Compound & Space group & Case & Functional & Remark & Result \\
\hline
In7P6Sb & No. 1 & V_{P}^0 center (site 6 of 6), calculated in a cell of 28 atoms & DFT-HSE06 & - & computed gap between the highest occupied and lowest unoccupied levels 0.000 eV \\
AlNiScO4 & No. 74 & V_{Ni}^0 center, calculated in a cell of 28 atoms & DFT-HSE06 & not the ground state; doubtful: the k-mesh, or the interpolation on it, may be too coarse & computed gap between the highest occupied and lowest unoccupied levels 0.241 eV \\
Sr4N2BrI & R-3m & C substituting for N, 1 in 8 & HSEsol & - & computed gap between the highest occupied and lowest unoccupied levels 1.289 eV; net spin magnetisation per cell 1 μB \\
In6Al2P5Sb3 & Pm & Ga substituting for In (site 5 of 6), 1 in 12 & DFT-PBEsol & - & computed gap between the highest occupied and lowest unoccupied levels 0.000 eV \\